Calculated properties

crystal	case	method	remark	result
the gas-phase reaction TiCl4 + H2O → TiCl3(OH) + HCl	-	transition-state theory on ωB97M(2)//PBE0-D3(BJ)	not checked against measurements; the barrier from the reactants' complex may be much higher	log10 of the pseudo-first-order rate constant in s⁻¹ at 100 Pa of co-reactant and 200 °C -1.9; log10 of the pseudo-first-order rate constant in s⁻¹ at 100 Pa of co-reactant and 300 °C -1.0; log10 of the pseudo-first-order rate constant in s⁻¹ at 100 Pa of co-reactant and 400 °C -0.3
gas-phase reaction HfCp2Me2 + HF → HfCp2MeF + CH4	-	transition-state theory on PBE0-D3(BJ)	not checked against measurements; the reactants first form a complex; the barrier from the reactants' complex may be much higher	log10 of the pseudo-first-order rate constant in s⁻¹ at 100 Pa of co-reactant and 200 °C 2.2; log10 of the pseudo-first-order rate constant in s⁻¹ at 100 Pa of co-reactant and 300 °C 2.2; log10 of the pseudo-first-order rate constant in s⁻¹ at 100 Pa of co-reactant and 400 °C 2.2
gas-phase reaction Cu(acac)2 + H2 → CuH(acac) + Hacac	acac: acetylacetonato	transition-state theory on ωB97M(2)//PBE0-D3(BJ)	not checked against measurements; the saddle lies below the separated products; oxidative addition wasn't searched	log10 of the pseudo-first-order rate constant in s⁻¹ at 100 Pa of co-reactant and 200 °C -9.9; log10 of the pseudo-first-order rate constant in s⁻¹ at 100 Pa of co-reactant and 300 °C -7.4; log10 of the pseudo-first-order rate constant in s⁻¹ at 100 Pa of co-reactant and 400 °C -5.6
the gas-phase reaction Ge(NEt2)4 + H2S → Ge(NEt2)3(SH) + HNEt2	-	transition-state theory on ωB97M(2)//PBE0-D3(BJ)	not checked against measurements; a lower saddle may have been missed; the barrier from the reactants' complex may be much higher	log10 of the pseudo-first-order rate constant in s⁻¹ at 100 Pa of co-reactant and 200 °C -10.8; log10 of the pseudo-first-order rate constant in s⁻¹ at 100 Pa of co-reactant and 300 °C -8.7; log10 of the pseudo-first-order rate constant in s⁻¹ at 100 Pa of co-reactant and 400 °C -7.2
gas-phase reaction AlHMe2 + H2O → AlHMe(OH) + CH4	-	transition-state theory on ωB97M(2)//PBE0-D3(BJ)	not checked against measurements; the reactants first form a complex; the barrier from the reactants' complex may be much higher	log10 of the pseudo-first-order rate constant in s⁻¹ at 100 Pa of co-reactant and 200 °C 2.9; log10 of the pseudo-first-order rate constant in s⁻¹ at 100 Pa of co-reactant and 300 °C 2.9; log10 of the pseudo-first-order rate constant in s⁻¹ at 100 Pa of co-reactant and 400 °C 2.8
the gas-phase reaction Pt(MeCp)Me3 + H2O → PtMe3(OH) + MeCpH	-	transition-state theory on CCSD(T)//PBE0-D3(BJ)	not checked against measurements; the saddle lies below the separated products; a structure keeps a stray imaginary mode; the barrier from the reactants' complex may be much higher	log10 of the pseudo-first-order rate constant in s⁻¹ at 100 Pa of co-reactant and 200 °C -9.7; log10 of the pseudo-first-order rate constant in s⁻¹ at 100 Pa of co-reactant and 300 °C -7.7; log10 of the pseudo-first-order rate constant in s⁻¹ at 100 Pa of co-reactant and 400 °C -6.2
gas-phase reaction Zr(MeCp)2Me(OMe) + NH3 → Zr(MeCp)2(NH2)(OMe) + CH4	-	transition-state theory on ωB97M-V//PBE0-D3(BJ)	not checked against measurements; the barrier from the reactants' complex may be much higher	log10 of the pseudo-first-order rate constant in s⁻¹ at 100 Pa of co-reactant and 200 °C -8.4; log10 of the pseudo-first-order rate constant in s⁻¹ at 100 Pa of co-reactant and 300 °C -6.5; log10 of the pseudo-first-order rate constant in s⁻¹ at 100 Pa of co-reactant and 400 °C -5.2
gas-phase reaction Ta(OMe)5 + H2O → Ta(OH)(OMe)4 + MeOH	-	transition-state theory on PBE0-D3(BJ)	not checked against measurements; the saddle lies below the separated products; the reactants first form a complex; the barrier from the reactants' complex may be much higher	log10 of the pseudo-first-order rate constant in s⁻¹ at 100 Pa of co-reactant and 200 °C 3.7; log10 of the pseudo-first-order rate constant in s⁻¹ at 100 Pa of co-reactant and 300 °C 3.3; log10 of the pseudo-first-order rate constant in s⁻¹ at 100 Pa of co-reactant and 400 °C 3.1
gas-phase reaction Nb(NtBu)(NEt2)3 + NH3 → Nb(NtBu)(NH2)(NEt2)2 + HNEt2	-	transition-state theory on ωB97M(2)//PBE0-D3(BJ)	not checked against measurements; the barrier from the reactants' complex may be much higher	log10 of the pseudo-first-order rate constant in s⁻¹ at 100 Pa of co-reactant and 200 °C -2.6; log10 of the pseudo-first-order rate constant in s⁻¹ at 100 Pa of co-reactant and 300 °C -1.9; log10 of the pseudo-first-order rate constant in s⁻¹ at 100 Pa of co-reactant and 400 °C -1.3
gas-phase reaction SiMe3(OEt) + HF → SiMe3F + EtOH	-	transition-state theory on r²SCAN-D4//PBE0-D3(BJ)	not checked against measurements; the barrier from the reactants' complex may be much higher	log10 of the pseudo-first-order rate constant in s⁻¹ at 100 Pa of co-reactant and 200 °C -4.5; log10 of the pseudo-first-order rate constant in s⁻¹ at 100 Pa of co-reactant and 300 °C -3.3; log10 of the pseudo-first-order rate constant in s⁻¹ at 100 Pa of co-reactant and 400 °C -2.5
the gas-phase reaction Zr(MeCp)2Me(OMe) + HF → Zr(MeCp)2F(OMe) + CH4	-	transition-state theory on PBE0-D3(BJ)	not checked against measurements; the reactants first form a complex; the barrier from the reactants' complex may be much higher	log10 of the pseudo-first-order rate constant in s⁻¹ at 100 Pa of co-reactant and 200 °C 2.1; log10 of the pseudo-first-order rate constant in s⁻¹ at 100 Pa of co-reactant and 300 °C 2.2; log10 of the pseudo-first-order rate constant in s⁻¹ at 100 Pa of co-reactant and 400 °C 2.2
gas-phase reaction Al(tBu)3 + HF → Al(tBu)2F + isobutane	-	transition-state theory on r²SCAN-D4//PBE0-D3(BJ)	not checked against measurements; the reactants first form a complex; the barrier from the reactants' complex may be much higher	log10 of the pseudo-first-order rate constant in s⁻¹ at 100 Pa of co-reactant and 300 °C 6.3; log10 of the pseudo-first-order rate constant in s⁻¹ at 100 Pa of co-reactant and 400 °C 5.8